Calculated properties

compound  case  functional  remark  frozen-atom removal energy (to take neutral GaF far away with every atom frozen) [eV]
initially bare amorphous InGaZnO4 surface with O replaced by 2 F (3.4 per nm²)  recoil ejection of GaF from the surface, kick along the outward normal to the group GaF as a whole with ligands that it shared with its neighbours, which has 2 Ga-O, 2 Ga-F and 1 F-Zn bonds to the surface and whose Ga lies 1.52 Å below the highest atom, 1.16 nm² cell at 0 K  RPBE on r2SCAN geometries  not checked against measurements; a learned potential made the glass  7.54